Simulation summary

* potassium cyanate [No. 164]: r2SCAN total magnetic moment per atom 0.00 μB/atom
* Sn3GeTeS3 [No. 31]: r2SCAN total magnetic moment per atom 0.00 μB/atom
* Sn2InCa [No. 123]: PBEsol total magnetic moment per atom 0.00 μB/atom
* beryllium hydroxide [No. 164]: r2SCAN+rVV10 total magnetic moment per atom 0.00 μB/atom
* CaSb3O4I3 [No. 8]: optB86b-vdW total magnetic moment per atom 0.00 μB/atom
* Ni3BeB4 [Pmm2]: r2SCAN total magnetic moment per atom 0.00 μB/atom
* Au2PrSi2 [No. 139]: r2SCAN (remark: 4f moments left out) total magnetic moment per atom 0.00 μB/atom
* Nd2Ti2O5S2 [I4/mmm]: HSE06 (remark: 4f moments left out) total magnetic moment per atom 0.00 μB/atom
* LiCaN [P42/mmc]: r2SCAN total magnetic moment per atom 0.00 μB/atom
* LuNaCs2Cl6 double perovskite: r2SCAN total magnetic moment per atom 0.00 μB/atom
* Ru3TmB2 [No. 191]: r2SCAN (remark: 4f moments left out) total magnetic moment per atom 0.00 μB/atom
* Cs2AgCl4 [I4/mmm]: vdW-DF3-opt2 total magnetic moment per atom 0.00 μB/atom
* Mo3Se2S4 [No. 38]: r2SCAN+rVV10 total magnetic moment per atom 0.00 μB/atom
* SrSi2-type barium disilicide: r2SCAN total magnetic moment per atom 0.00 μB/atom
* Cs2LiVO4 [Cmc21]: r2SCAN total magnetic moment per atom 0.00 μB/atom
* Cd2Pd [No. 123]: r2SCAN total magnetic moment per atom 0.00 μB/atom
* Lu3S4 [No. 139]: r2SCAN total magnetic moment per atom 0.00 μB/atom
* CuLi2P [No. 194]: r2SCAN total magnetic moment per atom 0.00 μB/atom
* RuMgLi2 [No. 225]: r2SCAN total magnetic moment per atom 0.00 μB/atom
* Pb3CaTe4 [No. 221]: r2SCAN total magnetic moment per atom 0.00 μB/atom
* TaLuRa2O6 [No. 225]: HSE06 total magnetic moment per atom 0.00 μB/atom
* CaGaSn [P-6m2]: r2SCAN total magnetic moment per atom 0.00 μB/atom
* KCsAsP2 [No. 69]: r2SCAN+rVV10 total magnetic moment per atom 0.00 μB/atom
* Na3RbHF3 [No. 221]: r2SCAN+rVV10 total magnetic moment per atom 0.00 μB/atom
* wurtzite magnesium telluride: r2SCAN+rVV10 total magnetic moment per atom 0.00 μB/atom
* Ta2ScNSe5 [No. 2]: r2SCAN+rVV10 total magnetic moment per atom 0.00 μB/atom
* orthorhombic lithium borohydride: rev-vdW-DF2 total magnetic moment per atom 0.00 μB/atom
* ZnBeRh3Si [No. 156]: r2SCAN total magnetic moment per atom 0.00 μB/atom
* CsCl-type HgLi [No. 221]: r2SCAN total magnetic moment per atom 0.00 μB/atom
* IrSb3 [Im-3]: r2SCAN total magnetic moment per atom 0.00 μB/atom
* ZrPt2Se6 [No. 162]: r2SCAN+rVV10 total magnetic moment per atom 0.00 μB/atom
* URbO3Cl [No. 12]: r2SCAN total magnetic moment per atom 0.00 μB/atom